Calculated properties

| formula | case | functional | remark | result |
|---|---|---|---|---|
| α-cristobalite SiO2(101) at a hydroxyl coverage of 4.9 nm⁻² (one OH per silanol Si) | reaction O-AlMe2* + AcOH → O-AlMe(OAc)* + CH4 (co-reactant's ligand exchange; following O-H* + AlMe3 → O-AlMe2* + CH4; the grafted Al is bonded to one O and one OH of the surface), cell area 1.63 nm² | r2SCAN+rVV10 | not checked against measurements; includes a rearrangement of the surface | adsorption energy E_ads of the reactant (negative = exothermic) -1.02 eV |
| hydrogen-terminated silicon (110) with one Si-H bond per top-layer atom | etch step (*Si)(*SiH)2SiCl + HF(g) → (*Si)(*SiH)SiClF + *SiH2 (HF breaking the Si-Si chain bond), cell area 1.25 nm² | rev-vdW-DF2//r2SCAN+rVV10 | not checked against measurements | adsorption energy E_ads before reaction (negative = exothermic) -0.22 eV; reaction energy from separated reactants to product 0.28 eV |
| H/Ge(100)-(2×1) with H-Ge-Ge-H dimers | etch step (*Ge)2(*GeH)Ge• + CH2F2(g) → (*Ge)2(*GeH)GeF + CH2F(g) (the dangling bond taking F from CH2F2), cell area 1.28 nm² | rev-vdW-DF2//r2SCAN+rVV10 | not checked against measurements | adsorption energy E_ads before reaction (negative = exothermic) -0.20 eV; net energy change from isolated reactants to isolated products 0.48 eV; energy of the adsorbed products relative to the separated reactants 0.26 eV; desorption energy of the gas-phase product 0.23 eV |